Within GGA-PBEsol, the (110) face of Fe3NiB2 (Fmm2) (d_slab = 3.6 Å) is found to have a magnetic moment per atom of 1.16 μB/atom.
Within r²SCAN, the (0001) face of D019 MoCo3 (P6_3/mmc) (d_slab = 6.1 Å) (remark: doubtful) is found to have a N(E) within ~0.2 eV of E_F of 0.846 states/eV per atom, a degree of spin polarisation around E_F of -27.44 % and a largest on-site spin moment of 1.278 Bohr magnetons.
The (110) face of NaLiSe (F-43m) (d_slab = 13.8 Å) was studied in LDA (remark: doubtful: the cells may differ in a second way, such as a distortion that only some of them made, so their differences needn't come from the stated change), where its ionization potential equals 4.46 eV.
The point defect V_Mg^{0} (site 2 of 3) in ordered Mg0.5Zn0.5O (Cm) (36-atom host supercell) was studied in GGA-PBEsol, where its net magnetic moment of the simulation cell (spin only) equals 2 Bohr magnetons and its largest on-site spin moment equals 0.283 Bohr magnetons.
Within GGA-PBEsol, the (100) surface of Hf3Ge2 (P4/mbm) (10.6 Å film) is found to have an E_vac − E_F of 3.93 eV.
Within PBE+D3(BJ), ordered In0.75Al0.25As (Cm) is found to have a mean atomic volume of 27.2 Å3/atom.
AlIn2GaO6 (R3) was studied in GGA-PBE, where its effective mass of electrons equals 0.20 m_0.
The point defect C_N (site 5 of 6) in ordered In0.5Al0.5N (P3m1) (C doping level: 5.56%) was studied in GGA-PBEsol (remark: doubtful), where its net magnetic moment of the simulation cell (spin only) equals 0.120 Bohr magnetons and its largest on-site spin moment equals 0.036 Bohr magnetons.
Ge substituting for Si in PbSiC2 (P-4m2) (1 in 8) was studied in MACE-MPA-0 (machine-learned potential), where its ΔE_sub equals 1.18 eV.
A neutral N-on-P antisite in B2NP (P3m1) (36-atom cell, from the pure elements) was studied in GGA-PBE (remark: doubtful: it includes the strain energy of another functional's geometry), where its formation energy equals -1.85 eV.
Within GGA-PBE, the (100) surface of Nb2CN (Imm2) (9.0 Å film) is found to have a surface formation energy of 2.65 J/m^2.
Sc2GaBAl4N8 (I-4m2) was studied in LDA (remark: doubtful: it includes the strain energy of another functional's geometry), where its energy relative to the composition-weighted average of ScGaAl2N4 and ScBAl2N4 in their P-42m forms equals 36.16 meV/atom.
Within HSE06@PBE, ordered MoTe1.5S0.5 (Cm) is found to have a calculated E_g of 1.02 eV.
A (010) slab of FeSb2 (iron diantimonide) (about 10 Å thick, with arsenic in place of the outermost antimony) was studied in revPBE, where its magnetic moment per atom equals 0.54 μB/atom.
The (111) face of cubic dicalcium silicide (d_slab = 12.4 Å) was studied in r2SCAN+D3(BJ), where its calculated E_g equals 0.93 eV. Experimentally, bulk Ca2Si (Pnma) has a band gap of 0.9 eV (298 K, from conductivity slope or optical absorption edge, not stated which).
Within GGA-PBEsol, PdAg2 (C2/m) is found to have a formation energy from the elements of -0.05 eV per atom.
The (110) face of ordered Hf0.5Zr0.5O2 (I4_1/a) (d_slab = 7.1 Å) was studied in GGA-PBEsol, where its calculated E_g equals 3.56 eV.
The (11-20) surface of GaAlO3 (R-3) (9.8 Å film) was studied in GGA-PBEsol, where its mean distance to the closest neighbouring atom equals 1.853 Å, its z_max − z_min of the slab's atomic positions equals 9.324 Å and its separation of the closest pair of atoms equals 1.757 Å.
The (10-10) surface of NiAs-type NiBi (P63/mmc) (14.2 Å film) was studied in LDA, where its E_vac − E_F equals 4.28 eV.
Within LDA, the point defect Al_Si (site 2 of 3) in ordered Ge1.5Si1.5C (P3m1) (1 of 12 replaced) is found to have a N(E) within ~0.4 eV of E_F of 0.212 states/eV per atom.
The (10-11) face of akimotoite (magnesium metasilicate) (R-3) (d_slab = 8.0 Å) was studied in GGA-PBE, where its mean distance to the closest neighbouring atom equals 1.781 Å, its z_max − z_min of the slab's atomic positions equals 7.487 Å and its separation of the closest pair of atoms equals 1.634 Å.
Within GGA-PBE, a (110) slab of BaS (barium sulphide) (ca. 11 Å thick) is found to have a calculated smallest valence-to-conduction band gap at the same k-point of 1.611 eV.
The (100) face of CaMn2Ge2 (I4/mmm) (d_slab = 7.9 Å) was studied in r²SCAN (remark: doubtful: it includes the strain energy of another functional's geometry), where its surface formation energy equals 1.37 J/m^2.
The (010) face of Ru2PtNi (Cm) (d_slab = 5.3 Å) was studied in r²SCAN, where its N(E) within ~0.2 eV of E_F equals 1.461 states/eV per atom.
The point defect Hg_S^{0} (5-fold site) in Ba2CuHgS4 (P4/mmm) (supercell size: 32 atoms, reference: pure elements) was studied in GGA-PBE (remark: doubtful: it includes the strain energy of another functional's geometry), where its formation energy equals 1.68 eV.
Within PBEsol+D3(BJ), In2Al2BAs5 (Cm) is found to have a hole effective mass m_h* harmonically averaged over directions of 0.103 m_0.
The (11-20) surface of MoP (P-6m2) (4.9 Å film) was studied in PW91 (remark: doubtful), where its N(E) within ~0.2 eV of E_F equals 0.399 states/eV per atom.
Within GGA-PBEsol, HfWO4 (P4/mmm) is found to have an a-axis lattice constant of 3.533 Å, a unit cell dimension c of 4.857 Å, a ρ of 11.68 g/cm³, a mean distance to the closest neighbouring atom of 2.126 Å and a separation of the closest pair of atoms of 2.117 Å.
The point defect V_Ge^{0} (site 4 of 4) in SnGe2N4 (Pm) (28-atom host supercell) was studied in MS2, where its net magnetic moment of the simulation cell (spin only) equals 4 Bohr magnetons and its largest on-site spin moment equals 0.617 Bohr magnetons.
MnFeC2O6 (R-3) was studied in GGA-PBEsol (remark: not the ground state), where its a-axis lattice constant equals 4.713 Å and its unit cell dimension c equals 15.19 Å.
Within LDA, the (11-20) face of CaCN2 (calcium cyanamide) (R-3m) (d_slab = 7.4 Å) is found to have an electron affinity χ of 1.51 eV.
The point defect Ge_P in RbPb2PBr2 (P-6m2) (1 of 4 replaced) was studied in HSE (remark: doubtful), where its net magnetic moment of the simulation cell (spin only) equals 0.500 Bohr magnetons and its largest on-site spin moment equals 0.120 Bohr magnetons.